Formula, Theory, Remark, Electron barrier [eV], Hole barrier [eV]
WN/AlGaAs2(001) Schottky contact, r²SCAN with HSE06 band edges, this method failed its lab check, 0.62, 1.12
TiS on GaAs(001), r²SCAN with HSE06 band edges, this method failed its lab check, 0.74, 0.49
Zr2Ga/GaN(0001) Schottky contact, r²SCAN with HSE06 band edges, this method failed its lab check, -0.18, 3.33
"IrSi on Si(001), with segregated Ag", r²SCAN with HSE06 band edges, this method failed its lab check, 0.61, 0.51